Simulation summary

bare Mo(110), reaction MoOCl4 → MoOCl3* + Cl* at a full inhibitor layer of ethanol (bound by EtOH → C2H5O* + ½ H2; 5.9 per nm²), less one molecule per cell,, 1.54 nm² cell, gas at 10 Pa by transition-state theory on r²SCAN+rVV10 (remark: not checked against measurements; an upper limit; the inhibitors move aside, over an unknown barrier; the reference layer relaxed to a lower form; with estimated vibrations) => log10 of the reaction probability per collision (400 °C) 0.0
amorphous Si3N4 (NH2: 4.3 nm⁻², NH: 4.3 nm⁻²), surface N atom (bonded to 2 H and 2 Si; donating an H bond to O; 1.0 Å below the adsorbate-free surface's top heavy atom) beside reacted hexafluoroacetylacetone (enol) (split into C5HF6O2 (with no bond to the surface) and H (on N)), surface concentration Γ = 0.86 nm⁻² by r²SCAN on r²SCAN+rVV10 geometries (remark: one small patch, and a learned potential made the glass; the surface is metastable, as it has a lower form; other products may be lower) => Bader charge of N (ground state) -1.78 e, Bader charge of N (with the core hole, counting its charge) -1.57 e
Ir(111), with a quarter layer of O in fcc hollows (2×2), reaction RuCp2 → Ru(C5H5)* + C5H5* (dissociative adsorption), 1.02 nm² slab cell by rev-vdW-DF2//r²SCAN+rVV10 (remark: not checked against measurements) => adsorption energy before reaction (negative if bound) -0.31 eV, reaction energy (from the separated reactants to the product) -0.65 eV, reaction energy (from the separated reactants to the product, at the best site found) -2.24 eV
the sublimation 1/2 Al2(C12H27O4Si)2(Me)4(s) → AlC14H33O4Si(g) (C12H27O4Si has SMILES CC(C)(C)O[Si]([O-])(OC(C)(C)C)OC(C)(C)C), molecular crystal, space group Pnn2, 2 formula units per primitive cell by rev-vdW-DF2 (remark: this method missed its lab check on differences between like compounds; this functional's sublimation energies depend on the pseudopotentials) => static sublimation energy (no vibrations) 162.0 kJ/mol, sublimation enthalpy at 298 K (estimated as the static energy minus 2RT) 157.0 kJ/mol
gas-phase reaction InMe2(StBu) → InMe2(SH) + Me2C=CH2 by PBE0-D3(BJ) => magnitude of the transition state's imaginary frequency 674 cm-1, C-H distance in the transition state (breaking bond) 1.211 Å, S-C distance in the transition state (breaking bond) 2.825 Å, S-H distance in the transition state (forming bond) 1.879 Å
reaction Al(EtCp)(CH3)* → Al(CH3)* + (EtCp)* on Al-terminated RuAl(100) by rev-vdW-DF2 (remark: this method missed its lab check; only an estimate, as no saddle converged) => activation barrier from the adsorbed reactant 0.89 eV
SiMeCl3 adsorbed on bare Ru(0001), coverage 0.99 per nm², intact by rev-vdW-DF2 (remark: at best metastable, as a reacted form is lower in r2SCAN+rVV10) => shortest bond from adsorbate Cl to surface Ru 2.62 Å
reaction Ti(CH3NCH2)(N(CH3)2)2(Cp)* → Ti(N(CH3)2)2(Cp)* + CH3NCH2* on Si-terminated C54-TiSi2(111) by harmonic transition-state theory on RPBE//rev-vdW-DF2 => log10 of the forward rate constant in s⁻¹ (200 °C) -6.5, log10 of the forward rate constant in s⁻¹ (300 °C) -3.1, log10 of the forward rate constant in s⁻¹ (400 °C) -0.7, log10 of the backward rate constant in s⁻¹ (300 °C, per site at unit coverages) -3.9
aqueous conversion of [In(C6H8N3O2)(H2O)3]²⁺ (octahedral, singlet, ligand bound by 1 amine N, 1 carboxyl O and 1 ring N, protonated at ring N) to [In(C6H8N3O2)(H2O)4]²⁺ (pentagonal bipyramidal, singlet, ligand bound by 1 amine N, 1 carboxyl O and 1 ring N, protonated at ring N), balanced by liquid water; ligand, in any protonation state: L-histidinate by ωB97M-V/SMD//B3LYP-D4 with 12 explicit outer waters and a learned potential's vibrations (remark: not checked against measurements; unsure by about 10 kJ/mol; a structure keeps a stray imaginary mode) => standard Gibbs energy change at 25 °C 11.0 kJ/mol
NTa [No. 189], O_i, ground-state configuration, O adjacent to 4 Ta and 6 N, O2 gas as the O reservoir by PBEsol on rescaled r²SCAN geometries (remark: not checked against measurements) => solution energy (without zero-point energy) -2.20 eV, solution energy (with zero-point energy from r2SCAN) -2.13 eV
gas-phase reaction Li(OH) → Li + OH by a collision-limit estimate on PBE0-D3(BJ) (remark: not checked against measurements) => log10 of an upper bound on the high-pressure rate constant in s⁻¹ (200 °C) -28.5, log10 of an upper bound on the high-pressure rate constant in s⁻¹ (300 °C) -20.7, log10 of an upper bound on the high-pressure rate constant in s⁻¹ (400 °C) -15.3
RhH(PF3)3/Rh(111) by r²SCAN+rVV10//rev-vdW-DF2 (remark: the same calculation in rev-vdW-DF2 missed its lab check; the slab's lower magnetic state isn't used) => formation energy (against Rh(s), HF(g), PH3(g) and H2(g)) -9.18 eV
reaction CO* → C* + O* on Si-terminated PtSi(011) (axes b < a < c) by harmonic transition-state theory on RPBE//rev-vdW-DF2 (remark: the surface itself rearranges; a much lower path may exist) => log10 of the forward rate constant in s⁻¹ (200 °C) -14.6, log10 of the forward rate constant in s⁻¹ (300 °C) -10.0, log10 of the forward rate constant in s⁻¹ (400 °C) -6.7, log10 of the backward rate constant in s⁻¹ (300 °C, per site at unit coverages) 0.7, log10 of the reaction probability per collision from the gas (300 °C) -22.8
AuCu3-type Sn3Y by TASK (remark: not checked against measurements) => Fermi surface area summed over both spins 33.8 Å⁻², mean Fermi velocity 11.8 ×10⁵ m/s, density of states at the Fermi level 0.512 states/(eV atom)
amorphous-phase In2O3, In atom (bonded to 5 O; 3.69 Å from the defect) at interstitial H (charge -1; as H on metal; nearest metals In at 1.8 Å, In at 2.0 Å, In at 2.2 Å, In at 3.0 Å and In at 3.4 Å) by r2SCAN meta-GGA (remark: such values missed their lab check, which had only other elements; a learned potential made the glass; usually not the lowest form at this charge; includes a lasting rearrangement of the glass) => quadrupole coupling C_Q of ¹¹⁵In -130 MHz, field-gradient asymmetry η 0.21
a-Ga-Zn-O (cation ratio Ga:Zn = 1:5), Zn atom (bonded to 4 O; 1.98 Å from the defect) at an O vacancy (charge +2; the missing O was bonded to 1 Ga and 2 Zn; nearest metals Zn at 2.0 Å, Ga at 2.0 Å, Zn at 2.5 Å, Zn at 3.2 Å and Ga at 3.2 Å) by r2SCAN meta-GGA (remark: not checked against measurements; a learned potential made the glass; without the cell's charged background, about 0.2 eV higher per unit of positive charge; with the core hole its sign may differ) => initial-state Zn 1s binding-energy shift (relative to its element's mean in the defect-free film) 0.03 eV, initial-state Zn 1s binding-energy shift (relative to the same atom without the defect) 0.45 eV